First-principles data

We ran GGA-PBEsol on Ge7Si5 in P3m1 and found that its elastic constant C33 is 186.6 GPa, its elastic constant C44 is 43.53 GPa, its Poisson's ratio (Hill average) is 0.220 and its Vickers hardness (empirical estimate) is 8.318 GPa.
We ran DFT-LDA on trigonal InGaAlAs3 in P3m1 and found that its elastic constant C33 is 138.3 GPa and its elastic constant C44 is 32.57 GPa.